Computed values

Q: What does r2SCAN give for Zr4NiSi4 [C2/m]?
A: The average net Bader charge per Zr atom is 1.38 e, the average net Bader charge per Ni atom is -0.85 e and the average net Bader charge per Si atom is -1.16 e.